## Ni3Si4 in R-3m
DFT-r2SCAN results
volume: 12.8 Å3/atom

## Sr7W4O19 in C2/m
r²SCAN+rVV10 results
elastic shear modulus: 60 GPa
Young modulus: 153 GPa

## Sn3GeTe4 in Pm-3m
r²SCAN+rVV10 results
E_form: -0.20 eV per atom

## AlAs3O6 in Cmc21, (100) surface
band alignment in G0W0 (on r²SCAN's bands) results
remark: the crystal distorts in a learned potential
G0W0 ionization potential of the most stable surface: 8.58 eV
G0W0 electron affinity: 3.03 eV